Simulation summary

- Ru(CH3)Cp(CO)2 adsorbed on Ru(0001) precovered with 6.3 CH3 per nm², 1.59 nm² of surface per periodic cell: optB88-vdW//rev-vdW-DF2 (remark: the same calculation in rev-vdW-DF2 missed its lab check on clean surfaces; the layer rearranges into a higher form than its reference, and a lower one may exist; it may split as it lands; the search may have missed a lower arrangement of the layer) ΔE_ads relative to the clean surface (positive = weaker adsorption) 1.26 eV
- adsorbed AlCl2 on Rh(111) with preadsorbed AlCl at 9.9 per nm², 1.01 nm² of surface per periodic cell: r2SCAN+rVV10//rev-vdW-DF2 (remark: the same calculation in rev-vdW-DF2 missed its lab check on clean surfaces; an adsorbed state may be short-lived; the slab's lower magnetic state isn't used; it binds differently on the clean surface) ΔE_ads relative to the clean surface (positive = weaker adsorption) 1.68 eV
- N2H4 adsorbed on the (321) face of molybdenum with an existing adlayer of 1.8 acac/nm², 1.67 nm² cell, acac: acetylacetonate: r2SCAN+rVV10//rev-vdW-DF2 (remark: the same calculation in rev-vdW-DF2 missed its lab check on clean surfaces; the layer has a lower arrangement that the search missed; the clean surface's cell may differ in width) ΔE_ads relative to the clean surface (positive = weaker adsorption) 0.14 eV
- SiH3N(CH3)2 adsorbed on the Si-terminated NbSi2(10-12) surface pre-covered by 9.1 Cl nm⁻², 1.53 nm² of surface per periodic cell: optB88-vdW//rev-vdW-DF2 (remark: the same calculation in rev-vdW-DF2 missed its lab check on clean surfaces; the surface itself rearranges; an adsorbed state may be short-lived; it may split as it lands; the layer has a lower arrangement that the search missed; the search may have missed a lower arrangement of the layer; may include a further rebuilding of the surface; it binds differently on the clean surface) ΔE_ads relative to the clean surface (positive = weaker adsorption) 0.90 eV
- atomic I on Cp-precovered Ir(111) (1.9 Cp/nm²), 1.61 nm² of surface per periodic cell: rev-vdW-DF2 (remark: this method missed its lab check on clean surfaces; the layer has a lower arrangement that the search missed; the clean surface's cell may differ in width) ΔE_ads relative to the clean surface (positive = weaker adsorption) 0.19 eV
- SiH2CH3 adsorbed on Co/Si-terminated CoSi(100) precovered with 1.9 (Cp) per nm², 1.56 nm² cell: r2SCAN+rVV10//rev-vdW-DF2 (remark: the same calculation in rev-vdW-DF2 missed its lab check on clean surfaces; the slab's lower magnetic state isn't used; the clean surface's cell may differ in width) ΔE_ads relative to the clean surface (positive = weaker adsorption) 0.00 eV
- HI adsorbed on the Si-terminated Mo3Si(110) surface pre-covered by 6.7 I nm⁻², 1.35 nm² of surface per periodic cell: r2SCAN+rVV10//rev-vdW-DF2 (remark: the same calculation in rev-vdW-DF2 missed its lab check on clean surfaces; an adsorbed state may be short-lived; it binds differently on the clean surface) ΔE_ads relative to the clean surface (positive = weaker adsorption) 0.26 eV
- SiH3Cl adsorbed on Ru/Si-terminated CsCl-type RuSi(110) precovered with 14.4 Si per nm², 0.97 nm² cell: RPBE//rev-vdW-DF2 (remark: the same calculation in rev-vdW-DF2 missed its lab check on clean surfaces; an adsorbed state may be short-lived; it may split as it lands; it binds differently on the clean surface) ΔE_ads relative to the clean surface (positive = weaker adsorption) 1.07 eV
- Sc(Me-amd)Cp2 adsorbed on Al/Sc-terminated Al3Sc(111) precovered with 10.3 Sc per nm², 2.03 nm² cell, Me-amd: N,N'-dimethylacetamidinate: optB88-vdW//rev-vdW-DF2 (remark: the same calculation in rev-vdW-DF2 missed its lab check on clean surfaces; the program warned about an electronic state; an adsorbate's ring lies on the surface, and has nearly left its metal; an adsorbed state may be short-lived; it may split as it lands; it binds differently on the clean surface) ΔE_ads relative to the clean surface (positive = weaker adsorption) -2.94 eV
- Cu(dmap)2 adsorbed on Al-terminated θ-CuAl2(001) precovered with 5.5 C2H5 per nm², 1.83 nm² cell, dmap: 1-dimethylamino-2-propoxide: optB88-vdW//rev-vdW-DF2 (remark: the same calculation in rev-vdW-DF2 missed its lab check on clean surfaces; the surface itself rearranges; the layer rearranges into a higher form than its reference, and a lower one may exist; an adsorbed state may be short-lived; it may split as it lands; a bond is so stretched that an adsorbate may be little more than its pieces; the clean surface was searched harder than the layer) ΔE_ads relative to the clean surface (positive = weaker adsorption) 3.77 eV
- SiH3SiH2SiH2 adsorbed on silicon-terminated IrSi(011) (lattice axes b < a < c) with a precoverage of 7.6 Si per nm², 1.57 nm² of surface per periodic cell: optB88-vdW//rev-vdW-DF2 (remark: the same calculation in rev-vdW-DF2 missed its lab check on clean surfaces; an adsorbate has partly split; an adsorbed state may be short-lived) ΔE_ads relative to the clean surface (positive = weaker adsorption) 1.03 eV
- MoH2Cp2 adsorbed on Si-terminated tetragonal MoSi2(112) precovered with 3.0 (Cp) per nm², 1.65 nm² of surface per periodic cell: RPBE//rev-vdW-DF2 (remark: the same calculation in rev-vdW-DF2 missed its lab check on clean surfaces; an adsorbed state may be short-lived; the search may have missed a lower arrangement of the layer; it binds differently on the clean surface) ΔE_ads relative to the clean surface (positive = weaker adsorption) 1.41 eV
- SiH3Cl adsorbed on Si-terminated CoSi2(111) precovered with 2.7 Me-amd per nm², 1.49 nm² cell, Me-amd: N,N'-dimethylacetamidinate: RPBE//rev-vdW-DF2 (remark: the same calculation in rev-vdW-DF2 missed its lab check on clean surfaces; the layer has a lower arrangement that the search missed; the clean surface's cell may differ in width) ΔE_ads relative to the clean surface (positive = weaker adsorption) 0.28 eV
- Al(C2H5)3 adsorbed on Al/Ir-terminated IrAl(110) precovered with 3.9 C2H5 per nm², 1.02 nm² cell: rev-vdW-DF2 (remark: this method missed its lab check on clean surfaces; an adsorbed state may be short-lived; it may split as it lands; a bond is so stretched that an adsorbate may be little more than its pieces) ΔE_ads relative to the clean surface (positive = weaker adsorption) 1.02 eV
- atomic H adsorbed on Al-terminated RuAl(100) precovered with 11.2 H per nm², 1.61 nm² cell: RPBE//rev-vdW-DF2 (remark: the same calculation in rev-vdW-DF2 missed its lab check on clean surfaces; the clean surface's cell may differ in width) ΔE_ads relative to the clean surface (positive = weaker adsorption) 0.05 eV
- Al(CH3)3 adsorbed on the Al-terminated Al3Ti(110) surface pre-covered by 8.6 Br nm⁻², 1.4 nm² of surface per periodic cell: RPBE//rev-vdW-DF2 (remark: the same calculation in rev-vdW-DF2 missed its lab check on clean surfaces; the surface itself rearranges; the layer rearranges into a lower form than its reference; an adsorbed state may be short-lived; it may split as it lands; the layer has a lower arrangement that the search missed; may include a further rebuilding of the surface; it binds differently on the clean surface) ΔE_ads relative to the clean surface (positive = weaker adsorption) 0.22 eV